When ScCl3 (scandium chloride) (R-3, No. 148) is calculated with rev-vdW-DF2 (remark: not checked against measurements; has imaginary modes), the ΔfG at T = 200 °C, harmonic, referenced to Sc(s) + Cl2(g) at p(Cl2) = 1 bar is -2.018 eV/atom, the ΔfG at T = 300 °C, harmonic, referenced to Sc(s) + Cl2(g) at p(Cl2) = 1 bar is -1.959 eV/atom and the ΔfG at T = 400 °C, harmonic, referenced to Sc(s) + Cl2(g) at p(Cl2) = 1 bar is -1.902 eV/atom.
We ran r2SCAN ΔSCF on HSE06 geometries on an O atom (bonded to 1 Si at 1.68 Å and 2 Al at 1.84 to 2.10 Å; 1.8 Å from the defect's centre; 1.2 Å into the amorphous Al2O3 from the interface) at an O vacancy (charge 0; 0.2 Å into the amorphous Al2O3 from the interface) in a stack of Al2O3 on Si(001) (remark: atoms' shifts narrowly missed their lab check; one small model of the interface; includes a wider rearrangement of the stack) and found that its core-level shift (CLS) of O 1s from its mean binding energy inside the pristine (defect-free) amorphous Al2O3 is -0.20 eV.
We ran ωB97M-V/SMD//B3LYP-D4 on the aqueous cleavage of the Si-O bond of Si(OSiH3)2F-OSiH3 (a cluster model of SiO2) by OH⁻ (3 further explicit waters, etchant at 1 mol/L, associative path) (remark: this method missed its lab check) and found that its Gibbs free energy of the reactant complex relative to the separated reactants at 25 °C is 31.2 kJ/mol, its Gibbs free energy change for forming the intermediate adduct from the separated reactants at 25 °C is -29.6 kJ/mol, its ΔG‡(TS2) with respect to the separated reactants for Si–O bond scission at 25 °C is 20.7 kJ/mol and its G(product complex) − G(separated reactants) at 25 °C is -19.6 kJ/mol.
When MoOCl4 adsorbed on methylated amorphous SiO2 with 2.8 Si-CH3/nm² and 1.4 OH/nm² (model of SiOCH) (1.45 nm² cell) is calculated with rev-vdW-DF2//r2SCAN+rVV10 (remark: not checked against measurements; one patch of a glass that a learned potential made; the slab may have a lower form), the adsorption energy of the intact molecule, negative when bound is -0.66 eV.
We ran RPBE ΔSCF on r2SCAN+rVV10 geometries on a C atom (bonded to 3 H and C; one of 4 alike) of gaseous tetraethoxygermane (Ge(OEt)4) (isolated molecule) and found that its C 1s core ionization energy (vacuum-level reference, calibrated using one measured peak) is 290.38 eV and its shift in C 1s core ionisation energy relative to carbon attached to 4 H in CH4 gas is -0.46 eV.
We ran detailed balance with unit sticking on optB88-vdW//rev-vdW-DF2 on SiClF3 on the Si-terminated (10-12) surface of TaSi2 (remark: the same calculation in rev-vdW-DF2 missed its lab check on binding energies) and found that its log₁₀ of the desorption rate coefficient in s⁻¹ at 200 °C is 12.3, its log₁₀ of the desorption rate coefficient in s⁻¹ at 300 °C is 12.8 and its log₁₀ of the desorption rate coefficient in s⁻¹ at 400 °C is 13.1.
We ran B2GP-PLYP-D3(BJ)//ωB97X-D3(BJ) on the gas-phase dissociative ionization e⁻ + W(NtBu) → W⁺ + NtBu + 2 e⁻ (remark: not checked against measurements; spin-contaminated) and found that its thermodynamic threshold (T = 0 K) is 13.35 eV.
When an unsupported nanowire of diameter 0.43 nm with its axis along [110], made of NbAs (niobium arsenide) (I41md, No. 109) (4 atoms per repeat, as Nb2As2) is calculated with r²SCAN (remark: this method missed its lab check on elements' work functions; magnetic here, unlike the bulk, perhaps spuriously), the WF is 4.48 eV.
When an In atom (neighbours O at 2.03, 2.06, 2.06 and 2.09 Å; nearest metal Ga at 3.25 Å; 2.54 Å from the defect) at interstitial H (charge 0; as H on metal; nearest metals In at 1.9 Å, Ga at 2.3 Å, In at 2.5 Å, Ga at 2.9 Å and In at 3.1 Å) in amorphous indium gallium oxide with an atomic In:Ga ratio of 1:1 is calculated with LAK on r2SCAN geometries (remark: a learned potential made the glass; the structure isn't a minimum in HSE06; the isotropic part lacks core polarization; this form is never the stable one in HSE06), the A_iso(¹¹⁵In) is -100 MHz, the ¹¹⁵In A-tensor principal value (smallest by absolute value) is -96.0 MHz, the intermediate-magnitude principal value of the ¹¹⁵In hyperfine tensor is -98.0 MHz and the ¹¹⁵In hyperfine coupling tensor principal component (largest in magnitude) is -104 MHz.
We ran LDA on the polar Pca2₁ phase of HfO2 with 3.12 cat.% Mg and compensating vacancies on 1.56% of O sites ((111) film at -2% biaxial strain, one quasi-random Hf31MgO63 cell, uniform polarization reversal with the polar and spacer layers swapping roles) (remark: not checked against measurements) and found that its polarization switching barrier is 64.2 meV per formula unit, its energy of the polarization-reversed state with respect to the starting state, for a fixed dopant arrangement is 29.0 meV per formula unit and its spontaneous polarisation along c, taken as half the switched charge is 57.2 μC cm⁻².
When Zn diffusing by the vacancy mechanism in CuAl2 (copper dialuminide) (I4/mcm, No. 140) (on Al's site, paired with a vacancy of Al) is calculated with optB86b-vdW on r2SCAN geometries (remark: the same calculation in r2SCAN missed its lab check), the extrinsic diffusion activation energy (fixed vacancy concentration) is 0.50 eV.
When an O atom (bonded to 4 In at 2.14 to 2.31 Å) in amorphous indium gallium oxide with an atomic In:Ga ratio of 3:1 (defect-free, quenched sample 3) is calculated with r²SCAN (remark: such values missed their lab check; a learned potential made the glass), the ¹⁷O C_Q is 2.28 MHz and the EFG asymmetry parameter η is 0.59.
We ran PBEsol on HSE06 geometries on a Si dangling bond (backed by two Ge and one O) with P in place of the Si (charge 0; 0.3 Å into the Si0.75Ge0.25 from the Si0.75Ge0.25/SiO2 interface at the channel's lower face; nearest its centre are P at 0.0 Å, O at 1.6 Å and Ge at 2.4 Å) in a stack of HfO2/SiO2/Si0.75Ge0.25(001) (channel strained to Si) (remark: atoms' shifts narrowly missed their lab check; one small model of the interface; the alloy is an ordered stand-in) and found that its initial-state contribution to the defect-induced Ge 2p binding-energy shift of an atom 4.0 Å from the defect's center is 0.01 eV, its initial-state contribution to the defect-induced O 1s binding-energy shift of an atom 4.0 Å from the defect's center is -0.03 eV, its mean initial-state O 1s core-level shift (CLS) in binding energy due to the defect for 2 atoms at 4.1 Å from its centre is 0.02 eV, its initial-state contribution to the defect-induced O 1s binding-energy shift of an atom 4.2 Å from the defect's center is 0.00 eV, its initial-state contribution to the defect-induced Si 2p binding-energy shift of an atom 4.3 Å from the defect's center is 0.03 eV and its initial-state contribution to the defect-induced O 1s binding-energy shift of an atom 4.4 Å from the defect's center is 0.02 eV.
We ran B2GP-PLYP-D3(BJ)//ωB97X-D3(BJ) on dissociative ionization of gaseous CuCl(NH3) by electron impact to give CuCl + NH3⁺ + 2 e⁻ (remark: not checked against measurements) and found that its thermodynamic threshold (T = 0 K) is 11.91 eV.
We ran BEEF-vdW on rescaled rev-vdW-DF2 geometries on the γ-TiAl(110) slab with one Ta-for-Al substitution 5.5 Å from its Al-terminated surface (indices of the four-atom cell) (remark: the same calculation in rev-vdW-DF2 missed its lab check on pure metals) and found that its substitution energy E_sub (Ta on the Al site, elemental solid reference states) is 1.08 eV.
When one Al atom on free-standing graphene with a divacancy rebuilt as three pentagons and three heptagons is calculated with HSE06+rVV10 on r2SCAN+rVV10 geometries (remark: not checked against measurements), the penetration barrier through the sheet from the landing site is 4.29 eV.
When CH2NH* → CH2* + NH* on Al-terminated Al3Ti(110) is calculated with harmonic transition-state theory on optB88-vdW//rev-vdW-DF2 (remark: the same calculation in rev-vdW-DF2 missed its lab check on barriers), the log10 of the forward rate constant in s⁻¹ at 200 °C is 3.6, the log10 of the forward rate constant in s⁻¹ at 300 °C is 5.3, the log10 of the forward rate constant in s⁻¹ at 400 °C is 6.6, the log10(k_rev/s⁻¹) at 300 °C, per site at unit coverages is -6.1 and the log₁₀ of the surface reaction probability per collision from the gas phase at 300 °C is 0.0.
When solid C9H27ClGe4 (SMILES [CH3][Ge]([CH3])([CH3])[Ge]([Cl])([Ge]([CH3])([CH3])[CH3])[Ge]([CH3])([CH3])[CH3]) (molecular crystal, space group Pa-3, 8 formula units per primitive cell, hypothetical packing copied from the Si analogue) is calculated with r2SCAN-D4//rev-vdW-DF2 (remark: the same calculation in rev-vdW-DF2 missed its lab check on differences between like compounds), the magnitude of the static lattice energy (vibrations neglected) is 92.5 kJ/mol, the subl. enthalpy (298 K, ΔE_static − 2RT approximation) is 87.5 kJ/mol and the D4 London dispersion contribution to the sublimation energy (no vibrations) is 61.3 kJ/mol.
We ran DD-PBE0 on a substitutional nitrogen impurity (N_O) in amorphous InGaZnO4 (at an O site originally bonded to Zn at 1.97 Å, Ga at 2.01 Å, In at 2.11 Å, In at 2.54 Å) (remark: a learned potential made the glass; not checked against measurements, and a related check on crystals missed; a single hole may be bound too weakly; one site in one model) and found that its effective correlation energy U is 0.28 eV.
When the surface reaction Al(CH3)2* + RhCl3* ⟶ Al(CH3)2Cl* + RhCl2* on the Al/Rh-terminated RhAl(110) slab is calculated with harmonic transition-state theory on optB88-vdW//rev-vdW-DF2 (remark: the same calculation in rev-vdW-DF2 missed its lab check on barriers; close to its periodic image, so may depend on the cell's size; no saddle, as the path falls straight to the products), the log10(k_rev/s⁻¹) at 300 °C, per site at unit coverages is 4.8.
We ran B3LYP-D4/C-PCM on the first transition state in the aqueous cleavage of the Al-O bond of Al(OH)2(H2O)-OSi(OH)3 (a cluster model of a silicate of Al) by NH3 (3 further explicit waters, etchant at 1 mol/L, a path on which the metal first binds the new group; at this point: Al-N forms) and found that its d(Al–O) for the bond to the leaving group is 1.746 angstrom, its absolute value of the imaginary frequency is 143 1/cm, its Al···N distance for the bond being formed is 3.022 angstrom and its angle between the forming bond and the leaving-group bond is 81 deg.
We ran r²SCAN on an O atom (bonded to 3 In and 1 Zn at 2.10 to 2.19 Å) in non-crystalline In–Ga–Zn oxide with [In]:[Ga]:[Zn] = 3:1:2 (defect-free, quenched sample 3) (remark: such values missed their lab check; a learned potential made the glass) and found that its ¹⁷O C_Q is -1.21 MHz and its EFG asymmetry parameter η is 0.76.
We ran BEEF-vdW on rev-vdW-DF2 geometries on an ordered monolayer of the phosphonic acid C11H25O4P (R-PO(OH)2 → RPO3H* + H*, R = 11-hydroxyundecyl, H* on a surface anion) on clean monoclinic HfO2(001) (remark: this kind of calculation missed its lab check; at one density or more, includes a rearrangement of the surface; at one density or more, protons moved, so the layer isn't quite the equation's product) and found that its more stable of the coverages 2.53 and 3.79 by energy per molecule is 2.53 molecules/nm².
We ran PBE0-D3(BJ)//ωB97X-D3(BJ) on the gas-phase dissociation SiMe(OEt) → Si(OEt) + CH3 (remark: not checked against measurements) and found that its bond dissociation energy (BDE) at 0 K is 3.05 eV.